DFT results

[r2SCAN molecular dynamics] p(2×2)-reconstructed Si(100) slab (initially adsorbate-free, tilted dimers) with HBr added at an areal density of 3.4 nm⁻², recoil ejection of H from the surface, H atom 0.62 Å below the topmost atom, with 1 H-Si bond to the surface, 3.719 eV recoil along the outward surface normal, 1.18 nm² cell, 0 K, single trajectory: restoring force on the hydrogen atom at t = 2.13 fs = 2.99 eV/Å, restoring force on the hydrogen atom at t = 4.96 fs = 2.46 eV/Å, restoring force on the hydrogen atom at t = 9.25 fs = 0.77 eV/Å, restoring force on the hydrogen atom at t = 15.35 fs = 0.30 eV/Å
[r2SCAN molecular dynamics] molybdenum (110) (clean starting surface, added hydrogen coverage 21.5 nm⁻²), recoil ejection of H from the surface, single trajectory, topmost H bonded to 2 Mo atoms of the slab and given 2.728 eV of kinetic energy along the outward normal, 0.84 nm² supercell, T = 0 K: restoring force on the hydrogen atom at t = 2.45 fs = 1.94 eV/Å, restoring force on the hydrogen atom at t = 5.54 fs = 1.92 eV/Å, restoring force on the hydrogen atom at t = 10.3 fs = 0.65 eV/Å, restoring force on the hydrogen atom at t = 17.54 fs = 0.20 eV/Å, restoring force on the hydrogen atom at t = 25.28 fs = 0.08 eV/Å